First-principles data

Si(100)-(2×1), with one H on each dimer atom, reaction Si-H* + Mo(NMe2)4 → Si-NMe2* + MoH(NMe2)3 (Mo(NMe2)4 = tetrakis(dimethylamido)molybdenum), 1.18 nm² cell, gas at 10 Pa; transition-state theory on optB88-vdW//r2SCAN+rVV10 (remark: r2SCAN+rVV10 missed its lab check on sticking probabilities; an electron probably moves on adsorption; from a constrained structure, not a true saddle; with estimated vibrations); log10 of the net rate per site in s⁻¹, ignoring competing reactions (150 °C): -2.6; log10 of the net rate per site in s⁻¹, ignoring competing reactions (250 °C): -2.3; log10 of the net rate per site in s⁻¹, ignoring competing reactions (350 °C): -2.1; log10 of the net rate per site in s⁻¹, ignoring competing reactions (450 °C): -1.9
amorphous HfO2 with 6.7 OH per nm², reaction MoO2Cl2 → MoO2Cl* + Cl* at a full inhibitor layer of aniline (bound by aniline + OH* → C6H6N* + H2O; 4.2 per nm²), 1.19 nm² cell, gas at 10 Pa; transition-state theory on HSE06-D3(BJ)//r2SCAN+rVV10 (remark: not checked against measurements; an unconfirmed saddle; in the adsorbed product the ligand only bridges to the surface; one patch of a glass that a learned potential made; the product can fall back, so it assumes a further step that takes 1 s; with estimated vibrations); log10 of the net rate per site in s⁻¹, ignoring competing reactions (250 °C): -16.5; log10 of the net rate per site in s⁻¹, ignoring competing reactions (400 °C): -15.9; log10 of the net rate per site in s⁻¹, ignoring competing reactions (550 °C): -15.5
bare Ru(0001) surface, reaction Ta(NMe2)5 → C10H29N5Ta* + H* (by C-H scission; Ta(NMe2)5 = pentakis(dimethylamido)tantalum) at a full inhibitor layer of acetic acid (bound by AcOH → C2H3O2* + ½ H2; 7.6 per nm²), at a gas pressure of 10 Pa, in a 1.57 nm² simulation cell; transition-state theory on rev-vdW-DF2//r2SCAN+rVV10 (remark: not checked against measurements; from a constrained structure, not a true saddle; the final products' energy is unknown; the inhibitors move aside, over an unknown barrier; with estimated vibrations); log10 of the net rate per site in s⁻¹, ignoring competing reactions (150 °C): -58.8; log10 of the net rate per site in s⁻¹, ignoring competing reactions (250 °C): -48.8; log10 of the net rate per site in s⁻¹, ignoring competing reactions (350 °C): -41.9
amorphous SiO2 slab bearing 4.1 surface Si-CH3 groups per nm², reaction HfCl4 → HfCl3* + Cl*, at a gas pressure of 10 Pa, in a 1.45 nm² simulation cell; transition-state theory on HSE06-D3(BJ)//r2SCAN+rVV10 (remark: r2SCAN+rVV10 missed its lab check on sticking probabilities; an unconfirmed saddle; may include the release of crowding strain; one patch of a glass that a learned potential made; the slab may have a lower form; with estimated vibrations); log10 of the net rate per site in s⁻¹, ignoring competing reactions (150 °C): -11.7; log10 of the net rate per site in s⁻¹, ignoring competing reactions (250 °C): -9.4; log10 of the net rate per site in s⁻¹, ignoring competing reactions (350 °C): -7.9; log10 of the net rate per site in s⁻¹, ignoring competing reactions (450 °C): -6.7
amorphous Si3N4 film surface with NH2 and NH site densities of 4.3 and 4.3 nm⁻², respectively, reaction N-H* + MoO2Cl2 → N-MoO2Cl* + HCl at a full inhibitor layer of HCOOH (bound by HCOOH + NH2* → CHO2* + NH3; 4.3 per nm²), at a gas pressure of 10 Pa, in a 1.16 nm² simulation cell; transition-state theory on r2SCAN+rVV10 (remark: not checked against measurements; an unconfirmed saddle; its edge-sharing tetrahedra may be unusually reactive; one patch of a glass that a learned potential made; the separated products may be too high; the slab has a lower form; with estimated vibrations); log10 of the net rate per site in s⁻¹, ignoring competing reactions (250 °C): -2.7; log10 of the net rate per site in s⁻¹, ignoring competing reactions (400 °C): -2.1; log10 of the net rate per site in s⁻¹, ignoring competing reactions (550 °C): -1.7
amorphous Al2O3 surface bearing 7.2 OH groups per nm², reaction O-H* + MoOCl4 → O-MoOCl3* + HCl at a full inhibitor layer of acetic acid (bound by AcOH + OH* → C2H3O2* + H2O; 5.4 per nm²), at a gas pressure of 10 Pa, in a 1.11 nm² simulation cell; transition-state theory on HSE06-D3(BJ)//r2SCAN+rVV10 (remark: not checked against measurements; one patch of a glass that a learned potential made; the reference layer relaxed to a lower form; the slab has a lower form; with estimated vibrations); log10 of the net rate per site in s⁻¹, ignoring competing reactions (250 °C): -20.7; log10 of the net rate per site in s⁻¹, ignoring competing reactions (400 °C): -16.2; log10 of the net rate per site in s⁻¹, ignoring competing reactions (550 °C): -13.3
amorphous Si2N2O substrate exposing 1.7 NH2, 3.4 OH and 3.4 NH sites per square nanometer, reaction Ru(tmm)(CO)3 → RuC7H6O3* (in which the surface's Si-N bond parts; Ru(tmm)(CO)3 = tricarbonyl(trimethylenemethane)ruthenium), at a gas pressure of 10 Pa, in a 1.18 nm² simulation cell; transition-state theory on r2SCAN+rVV10 (remark: this method missed its lab check on sticking probabilities; its edge-sharing tetrahedra may be unusually reactive; one patch of a glass that a learned potential made; the slab has a lower form; with estimated vibrations); log10 of the net rate per site in s⁻¹, ignoring competing reactions (150 °C): -18.6; log10 of the net rate per site in s⁻¹, ignoring competing reactions (250 °C): -15.2; log10 of the net rate per site in s⁻¹, ignoring competing reactions (350 °C): -12.9; log10 of the net rate per site in s⁻¹, ignoring competing reactions (450 °C): -11.2
bare W(110) surface, reaction [C4H10O3P]H* + Hf(OtBu)4 → [C4H10O3P]Hf(OtBu)3* + tBuOH (Hf(OtBu)4 = tetrakis(tert-butoxo)hafnium) at a full inhibitor layer of butylphosphonic acid (bound by BuPO3H2 → PC4H10O3* + ½ H2; 5.4 per nm²), at a gas pressure of 10 Pa, in a 1.48 nm² simulation cell; transition-state theory on optB88-vdW//r2SCAN+rVV10 (remark: not checked against measurements; a lower path may exist; from a constrained structure, not a true saddle; the final products' energy is unknown; with estimated vibrations); log10 of the net rate per site in s⁻¹, ignoring competing reactions (150 °C): -67.9; log10 of the net rate per site in s⁻¹, ignoring competing reactions (250 °C): -56.4; log10 of the net rate per site in s⁻¹, ignoring competing reactions (350 °C): -48.5
OH-terminated disordered RuO2 layer on Ru(0001) at 3.8 OH/nm², modelling native ruthenium oxide, reaction HfCl4 → HfCl3* + Cl* at a full inhibitor layer of aniline (bound by aniline + OH* → C6H6N* + H2O; 3.8 per nm²), at a gas pressure of 10 Pa, in a 1.57 nm² simulation cell; transition-state theory on rev-vdW-DF2//r2SCAN+rVV10 (remark: not checked against measurements; from a constrained structure, not a true saddle; its electronic state is in doubt; one patch of a glass that a learned potential made; other bonds change too; the product can fall back, so it assumes a further step that takes 1 s; the top may be a constrained point on the way into the layer; with estimated vibrations); log10 of the net rate per site in s⁻¹, ignoring competing reactions (150 °C): -14.4; log10 of the net rate per site in s⁻¹, ignoring competing reactions (250 °C): -12.3; log10 of the net rate per site in s⁻¹, ignoring competing reactions (350 °C): -12.4
bare Mo(110) surface, reaction Ru(EtCp)2 → Ru(EtCp)* + EtCp* (Ru(EtCp)2 = bis(ethylcyclopentadienyl)ruthenium) at a full inhibitor layer of bis(dimethylamino)dimethylsilane (bound by SiMe2(NMe2)2 → SiC6H17N2* + ½ H2; 2.0 per nm²), at a gas pressure of 10 Pa, in a 1.54 nm² simulation cell; transition-state theory on rev-vdW-DF2//r2SCAN+rVV10 (remark: not checked against measurements; from a constrained structure, not a true saddle; the inhibitors move aside, over an unknown barrier; the product can fall back, so it assumes a further step that takes 1 s; with estimated vibrations); log10 of the net rate per site in s⁻¹, ignoring competing reactions (150 °C): -10.4; log10 of the net rate per site in s⁻¹, ignoring competing reactions (250 °C): -11.2; log10 of the net rate per site in s⁻¹, ignoring competing reactions (350 °C): -11.6
amorphous TiO2 surface bearing 4.1 OH groups per nm², reaction O-H* + SiMe3(NMe2) → O-SiMe3* + HNMe2 (SiMe3(NMe2) = (dimethylamino)trimethylsilane), at a gas pressure of 10 Pa, in a 1.46 nm² simulation cell; transition-state theory on HSE06-D3(BJ)//r2SCAN+rVV10 (remark: r2SCAN+rVV10 missed its lab check on sticking probabilities; one patch of a glass that a learned potential made); log10 of the net rate per site in s⁻¹, ignoring competing reactions (150 °C): 4.4; log10 of the net rate per site in s⁻¹, ignoring competing reactions (250 °C): 4.2; log10 of the net rate per site in s⁻¹, ignoring competing reactions (350 °C): 3.7; log10 of the net rate per site in s⁻¹, ignoring competing reactions (450 °C): 3.0
hydroxylated m-ZrO2(-111) with 4.5 bridging OH/nm², reaction O-H* + Ru(tmm)(CO)3 → O-Ru(CO)3(tmm·H)* (Ru(tmm)(CO)3 = tricarbonyl(trimethylenemethane)ruthenium) at a full inhibitor layer of butanal (bound by butanal + H* → C4H9O*; 3.0 per nm²), at a gas pressure of 10 Pa, in a 1.33 nm² simulation cell; transition-state theory on r2SCAN+rVV10 (remark: not checked against measurements; from a constrained structure, not a true saddle; the product can fall back, so it assumes a further step that takes 1 s; the true top may be higher; with estimated vibrations); log10 of the net rate per site in s⁻¹, ignoring competing reactions (150 °C): -23.4; log10 of the net rate per site in s⁻¹, ignoring competing reactions (250 °C): -21.5; log10 of the net rate per site in s⁻¹, ignoring competing reactions (350 °C): -20.2
bare Cu(111), reaction HfCp(NMe2)3 → C11H22HfN3* + H* (by C-H scission; HfCp(NMe2)3 = (cyclopentadienyl)tris(dimethylamido)hafnium) at a full inhibitor layer of 1,2,4-triazole (bound by triazole → C2H2N3* + ½ H2; 5.4 per nm²), 1.48 nm² cell, gas at 10 Pa; transition-state theory on optB88-vdW//r2SCAN+rVV10 (remark: not checked against measurements; an unconfirmed saddle; assumes that the H is carried off; the inhibitors move aside, over an unknown barrier; with estimated vibrations); log10 of the net rate per site in s⁻¹, ignoring competing reactions (150 °C): -3.6; log10 of the net rate per site in s⁻¹, ignoring competing reactions (250 °C): -0.6; log10 of the net rate per site in s⁻¹, ignoring competing reactions (350 °C): -0.6
TiN(100) (clean surface), reaction SiMe2(NMe2)2 → C6H17N2Si* + H* (by C-H scission, with the H going to the surface's N; SiMe2(NMe2)2 = bis(dimethylamino)dimethylsilane), at a gas pressure of 10 Pa, in a 1.16 nm² simulation cell; transition-state theory on optB88-vdW//r2SCAN+rVV10 (remark: r2SCAN+rVV10 missed its lab check on sticking probabilities; the product can fall back, so it assumes a further step that takes 1 s; with estimated vibrations); log10 of the net rate per site in s⁻¹, ignoring competing reactions (150 °C): -14.6; log10 of the net rate per site in s⁻¹, ignoring competing reactions (250 °C): -14.8; log10 of the net rate per site in s⁻¹, ignoring competing reactions (350 °C): -14.9; log10 of the net rate per site in s⁻¹, ignoring competing reactions (450 °C): -14.9